Sc2NaInSe4 [P2/m] | DFT-LDA | enthalpy of formation -1.40 eV per atom
BaSrHgGe [F-43m], on the lattice of BaSrHgSn | HSE | calculated smallest valence-to-conduction band gap at the same k-point 0.658 eV
CdHgZn4Se6 [P3m1] | r²SCAN | enthalpy of formation -0.70 eV per atom
Al3MoRu2 [P4/mmm] | GGA-PBEsol | D(E) averaged from about 0.2 eV below to about 0.2 eV above EF 0.623 states/eV per atom | GH 102.0 GPa | Hill-averaged Young's modulus 262.4 GPa | stiffness matrix element C11 319.7 GPa | stiffness matrix element C12 155.4 GPa | stiffness matrix element C13 152.9 GPa
CrTi5ZrN7 [R3m] | r²SCAN | total magnetic moment per atom 0.16 μB per atom
Ti3Rh2Cu2Al [Pmm2], +2.4% biaxial strain in the (001) plane | r²SCAN | longest center-to-vertex distance in the Ti coordination polyhedron 3.171 Å | relative change in the (001) interplanar spacing -3.495 %
TaAu8 [I4/mmm] | r²SCAN | lattice parameter along the a axis 10.58 Å | lattice parameter c 2.861 Å | density ρ 18.21 g cm⁻³ | average nearest-neighbor distance ⟨dNN⟩ 2.849 Å
SnGeSe2 [Pm], -1.5% uniaxial strain along [010] | rev-vdW-DF2 | calculated energy gap 0.47 eV